BaCdPF [#129]
functional: PBE+D3(BJ)
calculated band gap E$_g$: 1.25 eV

Li$_4$SrB$_2$O$_6$ [#136]
functional: DFT (r2SCAN)
calculated band gap E$_g$: 4.75 eV